Tl2Co2B2O7 (#163) / PBE+U / net magnetization: 0.00 Bohr magnetons per atom
MnFe2CoNi8 (C2/m), +1% uniaxial strain along [100] / RPBE / net magnetization: 1.30 Bohr magnetons per atom
CoCu (#65), external pressure of 10 GPa / vdW-DF-cx / net magnetization: 0.77 Bohr magnetons per atom
Fe2CoPd (#47) / DFT (LDA) / net magnetization: 1.81 Bohr magnetons per atom
VWS3Se (P3m1) / optB88-vdW / net magnetization: 0.10 Bohr magnetons per atom
AgOsCa2O6 (#225) / WC / net magnetization: 0.12 Bohr magnetons per atom
W2Fe4ZnSn (#166), FM spin arrangement / DFT (PBE) / net magnetization: 0.25 Bohr magnetons per atom
Ca3Ce3CdPb (#166) / DFT (PBEsol) / net magnetization: 0.34 Bohr magnetons per atom